DFT results

* Cd10SSe5Te4 in P1, iodine substituting for tellurium (site 1 of 4), site fraction 1/8: SevenNet-0 (machine-learned potential) substitutional energy -0.3 eV